First-principles data

- Al2SnSi3O11 (P1): SevenNet-0+D3(BJ) (machine-learned potential) energy of formation -2.63 eV per atom
- Cu2CdSiSTe2Se (Cm): PBEsol energy of formation -0.26 eV per atom
- Cu2ZnTiS2Se2 (Fmm2): PBEsol energy of formation -0.66 eV per atom
- ordered InP0.2As0.2Sb0.6 (Imm2): r²SCAN+D4 (remark: doubtful: it includes the strain energy of another functional's geometry) energy of formation -0.25 eV per atom
- LiHf2Ti (P4/mmm): MACE-MPA-0 (machine-learned potential) energy of formation 0.13 eV per atom
- ZrPd2Ga (Fm-3m): revTPSS energy of formation -0.76 eV per atom
- Ta2VCo3 (R-3m): LDA (remark: doubtful: it includes the strain energy of another functional's geometry) energy of formation -0.33 eV per atom
- InSbO4 (P21/c): r2SCAN energy of formation -1.72 eV per atom
- Ti6PtPd (Pm-3): rev-vdW-DF2 energy of formation -0.51 eV per atom
- B4As3P (Cm): PET-OMAD-S (machine-learned potential) energy of formation -0.10 eV per atom
- LuScTi4Co6 (I4/mmm): PBEsol energy of formation -0.38 eV per atom
- TiMo2S5Se (P3m1): SevenNet-0 (machine-learned potential) (remark: doubtful: it includes the strain energy of another functional's geometry) energy of formation -0.96 eV per atom
- FePtNi2N (P4/mmm): r2SCAN (remark: not the ground state; doubtful) energy of formation -0.14 eV per atom
- ordered AlP0.5Sb0.5 (I-42d): HSE06 energy of formation -0.47 eV per atom
- ordered Sn0.4Si0.6 (C2/m): HSE06 energy of formation 0.12 eV per atom
- InAl4As4Sb (I-4m2): PBEsol energy of formation -0.30 eV per atom